Within DFT-r2SCAN, the neutral point defect V_Zn (7-fold site) in Y₂PtZn₅ (P2₁/m) (32-atom supercell) is found to have an avg. 1NN radial relaxation around the defect (+ outward, − inward) of -0.039 Å and a largest host-atom relaxation distance of 0.198 Å.
The neutral point defect Ag_Al (site 1 of 2) in Sc₄AgAl₃ (Pmmm) (32-atom supercell) was studied in DFT-PBEsol, where its density of states within about 0.4 eV of the Fermi energy equals 0.739 states/eV per atom.
The neutral point defect Au_Cu in PdAu₆Cu (P4/mmm) (32-atom supercell) was studied in DFT (LDA), where its density of states within about 0.4 eV of the Fermi energy equals 0.307 states/eV per atom.
ZrTa₂WC₄(100) surface (I4̄m2) (8.9 Å thick film) was studied in PET-MAD-S 1.6 (machine-learned potential), where its E_surf equals 1.27 J m-2.
Within DFT-HSE06, the neutral point defect Iᵢ in CsCaI₃ (R3̄c) (30-atom supercell, elemental reference states) (remark: doubtful: the cell, or its vacuum, may be too small for this result) is found to have a formation enthalpy of 1.08 eV.
Within DFT-r2SCAN, Mg₄ZnSn₃ (P4/mmm) is found to have a density of states within about 0.2 eV of the Fermi energy of 0.385 states/eV per atom.
Within DFT-r2SCAN, the neutral point defect V_Y (11-fold site) in Y₆NiSb₂ (P6̄2m) (27-atom supercell, elemental reference states) (remark: doubtful) is found to have a formation enthalpy of 1.99 eV.
The neutral point defect V_Ru in BaY₃Ru (P6₃/mmc) (30-atom supercell, elemental reference states) was studied in PET-OMat-S (machine-learned potential), where its formation enthalpy equals 1.99 eV.
The point defect Rh_Hf in HfO₂ (P4₂/nmc) (1 out of 8) was studied in r2SCAN+rVV10, where its net spin magnetisation per cell equals 1 Bohr magnetons and its maximum local spin moment equals 0.727 Bohr magnetons.
Within SevenNet-l3i5+D3(BJ) (machine-learned potential), CdHg₂Se₃(010) surface (Cc) (6.5 Å thick film) is found to have an E_surf of 0.39 J m-2.
Within DFT-HSE06, the (110) surface of TiRuPtAl (P4mm) (11.1 Å film) is found to have an electron work function of 4.62 eV.
Within SevenNet-0 (machine-learned potential), V₃Ni (Pm3̄n) is found to have a K0 of 159 GPa.
Within SCAN+rVV10, the point defect Te_P in In₄NP₂As (Pmm2) (1 out of 8) is found to have a density of states within about 0.4 eV of the Fermi energy of 0.105 states/eV per atom.
Within DFT-PBEsol, KHoS₂(112̄0) surface (R3̄m) (8.0 Å thick film) (remark: not the ground state) is found to have a mean distance to the closest neighbouring atom of 2.732 Å, an extent of the slab's atomic coordinates along the surface normal of 6.276 Å and a smallest interatomic separation of 2.565 Å.
The point defect Te_In in InAs (1 out of 16) was studied in WC (remark: doubtful: it includes the strain energy of another functional's geometry), where its energy of substitution equals 2.38 eV.
Within WC, cubic perovskite BaMoO3 (Pm-3m) is found to have a density of states within about 0.4 eV of the Fermi energy of 0.392 states/eV per atom.
CoPt₆Ni₅ (Cmmm) was studied in DFT-PBEsol, where its average volume per atom equals 12.9 Å3/atom.
Within DFT-r2SCAN, Sc₄SnC₂Se(112̄0) surface (P6̄m2) (6.8 Å thick film) is found to have an electron work function of 2.83 eV.
Within DFT-r2SCAN, Sc4AsTe3Se (Cm) is found to have a theoretical density of 5.122 g cm⁻³, a mean distance to the closest neighbouring atom of 2.727 Å, an a of 12.59 Å, a cell length b of 5.831 Å, a lattice parameter c of 8.854 Å and a lattice parameter β (conventional cell) of 134.4 degrees.
YPdAuAg(100) surface (I4̄m2) (4.2 Å thick film) was studied in MS1 (remark: doubtful), where its density of states within about 0.2 eV of the Fermi energy equals 0.417 states/eV per atom.
Within DFT-r2SCAN, the (11-20) surface of Ru2Ir2CuAl3 (R-3m) (6.3 Å film) is found to have an E_surf of 2.44 J m-2.
Within GAM, the neutral point defect Bᵢ in Ti₁₁Sb₅ (C2) (32-atom supercell) is found to have a density of states within about 0.4 eV of the Fermi energy of 0.980 states/eV per atom.
Mo substituting for Ta in NaBi2TaO6 (R3) (1 in 4) was studied in DFT-r2SCAN, where its energy of substitution equals 3.84 eV.
SnHg₃Se₄(100) surface (I4̄2m) (12.5 Å thick film) was studied in DFT-PBEsol, where its theoretical band gap equals 0.53 eV.